| Compound | Symmetry | System | Theory | Remark | Result |
|---|---|---|---|---|---|
| francium lutetium sulfide FrLuS2 | R-3m | (11-20) surface plane, 9.9 Å film | DFT (r2SCAN) | - | computed min. direct gap 2.358 eV |
| iridium germanide IrGe4 | P3121 | substitutional Y impurity at the Ir site (Y_Ir), 1 in 6 | HISS | - | average DOS within approximately ±0.4 eV of the Fermi level 0.209 states/eV per atom |
| hafnium cobalt silicide HfCoSi2 | Cmcm | - | DFT (PBEsol) | - | lowest Γ-point phonon frequency excluding acoustic modes (imaginary reported as negative) 84.45 cm-1 |
| La3Au2 intermetallic | Fmmm | - | DFT (r2SCAN) | - | lattice parameter a 5.385 Å; cell length b 5.387 Å; cell parameter along the c axis 19.86 Å; ρ 9.344 g/cc; average nearest-neighbour interatomic distance 3.234 Å; Au–neighbour distance averaged over the 8 closest atoms 3.255 Å |
| calcium scandium copper germanide CaScCu2Ge2 | P-3m1 | (11-20) surface plane, 6.3 Å film | DFT (PBEsol) | - | average DOS within approximately ±0.2 eV of the Fermi level 0.725 states/eV per atom |
| Y5Au4Al intermetallic | P4/mmm | (110) surface plane, 7.5 Å film | DFT-LDA | - | surface energy γ 1.42 J m⁻² |
| Hf3Rh2PdGaAl2 | Amm2 | - | hybrid DFT (HSE06) | doubtful: it includes the strain energy of another functional's geometry | formation energy -0.99 eV atom⁻¹ |
| magnesium cadmium zinc telluride MgCdZnTe3 | Cm | (010) surface plane, 8.9 Å film | HISS+SOC | - | conduction band minimum below the vacuum level 3.17 eV |
| Ba2Cu2CoO2S2 | I4/mmm | neutral vacant Cu site (Va_Cu), 36-atom cell | DFT (PBEsol) | doubtful | spin polarization near the Fermi level -45.90 % |
| beta-cobalt(II) pyroarsenate | - | - | HISS | - | computed band gap 4.95 eV |
| RuIr3Co3 intermetallic | P63/m | substitutional Pd impurity at the Ru site (Pd_Ru), 1 in 4 | DFT (r2SCAN) | - | average DOS within approximately ±0.4 eV of the Fermi level 1.043 states/eV per atom; spin polarization near the Fermi level -2.82 %; net spin magnetic moment per cell 29.33 μ_B; highest spin moment of any atom 2.014 μ_B |
| Rh5NiAl4 intermetallic | P4/mmm | neutral vacant Al site (Va_Al) (8-fold site), 40-atom cell, from the pure elements | SevenNet-l3i5 (machine-learned potential) | - | defect formation enthalpy ΔHf 2.77 eV |